DFT results

amorphous InGaZnO4 with 6.9 OH per nm², band of the symmetric Mo-O stretch of O bonded to Ga and Mo (mixed with the Ga-O stretch of O bonded to Ga and Mo; one mode per cell) at the reacting site after the step O-H* + O-MoO2Cl* → (O)2MoO2* + HCl (earlier: MoO2Cl2 binds at O-H and loses Cl as HCl), 1.2 nm² cell by r2SCAN+rVV10 (remark: one small patch, and a learned potential made the glass; the product may have lower forms) => average length of the bonds undergoing the stretching vibration 1.846 Å, k∥ (Cartesian, interatomic, along the bond) 24.9 eV/Å², relative contribution of the named vibration to the band 57 %
Zn atom migration along the coincidence-matched Ir(111)/TiN(111) heterointerface with Ti-terminated TiN, near-coincidence 16:13 cell, rotated through 13.9°, TiN layer under 0.8% and 0.8% in-plane strain by PBEsol (remark: the same calculation in r2SCAN missed its lab check; an idealized interface; metastable, as the host can rebuild around the defect) => energy difference between the substitutional Zn–vacancy pair on Ir sites and the most stable state of Zn there 1.53 eV
the aqueous reaction H3PO4 + Ga(OH)2(NHGaF2(H2O))(H2O) → P(O)(OH)2(OGaF2(H2O)) + Ga(OH)2(NH2)(H2O), undissociated molecules at 1 mol/L in pure water, no explicit solvent by ωB97M-V/SMD//B3LYP-D4 (remark: checked against only a few measurements) => ΔG_rxn at 25 °C -30.0 kJ/mol, electronic reaction energy -26.1 kJ/mol
heavily Zn-doped GaAlAs2 (P-4m2) with 6.25% substitution on the Ga sublattice (6.8×10²⁰ cm⁻³), ordered alloy, periodically repeated neutral dopants, lattice constants fixed at the undoped r2SCAN values, no SOC by LAK on r2SCAN geometries (remark: the same calculation in HSE06 missed its lab check) => optical band gap widening 0.210 eV, free-hole optical mass m_opt 0.509 m_0, intraband plasma frequency 1.36 eV
gaseous LaCl2(NEt2), name: dichloro(diethylamido)lanthanum by ωB97X-D3(BJ) => zero point energy (ZPE) 3.820 eV
hydroxylated α-cristobalite SiO2(101) (single silanols, 4.9 OH/nm²), band of the antisymmetric C-H stretch of CH2 bonded to C and Ru (2 modes per cell) at the reacting site after the step O-H* + Ru(EtCp)(dmpd) → O-Ru(dmpd)* + EtCpH (dmpd = 2,4-dimethylpentadienyl), simulation cell of 1.6 nm² by PBEsol (remark: the product may have lower forms) => average length of the bonds undergoing the stretching vibration 1.099 Å
initially bare α-Al2O3(0001), after adsorbing 7.3 HF per nm², removal of one surface atom as AlF3(g), 1.37 nm² cell by r2SCAN+rVV10 (remark: not checked against measurements; a rebuilt layer, which a real surface needn't reach; an upper bound) => energy required for removal at the least strongly held site found, any ligands being taken from the surface 4.15 eV
amorphous In-Zn oxide (In:Zn = 2:1), O atom (bonded to 4 In; 3.91 Å from the defect) at an O vacancy (charge 0; the missing O was bonded to 1 In and 2 Zn; nearest metals Zn at 1.7 Å, In at 1.8 Å, Zn at 2.4 Å, In at 3.5 Å and In at 3.5 Å) by LAK on r2SCAN geometries (remark: such values missed their lab check; a learned potential made the glass; includes a lasting rearrangement of the glass; the sign means little, as η is near 1) => oxygen-17 quadrupolar coupling C_Q 2.31 MHz
hexagonal lanthana, Cr on the La site (Cr_La), charge -1, spin 2, about C1 symmetry, nucleus: La with 7 O at 2.34 to 2.96 Å, 3.98 Å from the atom with the most spin by HSE06 (remark: hardly checked against measurements for such a metal; the isotropic part lacks core polarization) => isotropic HFCC for lanthanum-139 2.45 MHz, anisotropic ¹³⁹La hyperfine coupling constant b (A∥ = a + 2b) 0.20 MHz
the reactant complex of the gas-phase abstraction Cu(P(CH3)3)(acac) + Cl → Cu(P(CH2)(CH3)2)(acac) + HCl, doublet; acac: acetylacetonate by ωB97X-D3(BJ) => S − ΣS(free reactants) at 298 K, 1 bar -130.0 J/(mol K), r(Cu–Cl) for the extra bond linking the two reactants 2.23 Å, order of the additional copper-chlorine bond between the two reacting species from Mayer analysis 0.79, net charge of the first reactant fragment from Hirshfeld population analysis 0.42 e, spin density summed over the first reactant's atoms 0.87
clean rhodium (111) surface, ordered monolayer of the carboxylic acid C13H23F3O2 (R-COOH → RCOO* + ½ H2, R = 12,12,12-trifluorododecyl) by optB88-vdW on rev-vdW-DF2 geometries (remark: this kind of calculation missed its lab check) => packing density with the lowest energy per molecule among 3.22, 4.02 and 4.6 4.02 molecules/nm²
cubic magnesia in Fm-3m, N–Ga complex (N_O–Ga_Mg), lowest-energy configuration for each charge state by HSE06 (remark: the pair may not be bound; the supercell may bias an open shell's anisotropy; not checked against measurements) => lowest principal elastic dipole moment at charge +2 and EF = Ev (positive sign: defect expands the lattice) 4.4 eV, elastic dipole P_mid (intermediate eigenvalue, positive for outward expansion of the crystal), charge +2, EF = VBM 6.4 eV, maximum principal elastic dipole, charge +2, EF − E_VBM = 0 (positive for expansion) 6.4 eV
In-Zn-O in the amorphous phase (In:Zn at. ratio 1:1), O atom (bonded to 1 In and 3 Zn; 3.87 Å from the defect) at interstitial H (charge +1; as a hydroxyl; nearest metals Zn at 2.3 Å, Zn at 2.3 Å, Zn at 2.6 Å, Zn at 2.9 Å and In at 3.0 Å) by r2SCAN (remark: not checked against measurements; a learned potential made the glass; without the cell's charged background, about 0.2 eV higher per unit of positive charge; with the core hole its sign may differ) => initial-state chemical shift of the O 1s binding energy from its mean in the defect-free film 0.10 eV, change in the atom's initial-state O 1s binding energy on introducing the defect -0.01 eV
monoclinic ZrO2 in P21/c, F on O's site next to Ti on Zr's site, in its lowest form at each charge by DD-r2SCAN (remark: not checked against measurements) => ΔV_rel (q = -1, EF = EV) 1.6 Å³, relaxation volume at charge -1, Fermi level at the bottom of the conduction band 1.3 Å³
nitrided SiO2/Si(001), O atom (bonded to 2 Si at 1.62 to 1.64 Å with an angle of 129°; 2.8 Å from the defect's centre; 4.9 Å into the amorphous SiO2 from the interface) at a Si dangling bond (backed by three O) with added OH (charge 0; 5.4 Å into the amorphous SiO2 from the interface) in a stack by r2SCAN ΔSCF on HSE06 geometries (remark: atoms' shifts narrowly missed their lab check; one small model of the interface) => O 1s binding energy shift relative to the average inside the defect-free amorphous SiO2 0.37 eV
the reaction N2H4* → NH2NH* + H* on Ir(211) precovered with 1.6 acac per nm², 1.82 nm² cell, acac: acetylacetonate by harmonic transition-state theory on optB88-vdW//rev-vdW-DF2 (remark: the same calculation in rev-vdW-DF2 missed its lab check on clean surfaces' barriers; the layer rearranges into a higher form than its reference, and a lower one may exist; the layer has a lower arrangement that the search missed; the layer rearranges into a lower form than its reference; the search may have missed a lower arrangement of the layer) => log10(kf/s⁻¹) at 200 °C 6.0, log10(kf/s⁻¹) at 300 °C 7.3, log10(kf/s⁻¹) at 400 °C 8.2, log₁₀(k_−1/s⁻¹), reverse step, per site with θ = 1 for each reacting adsorbate, T = 300 °C 3.4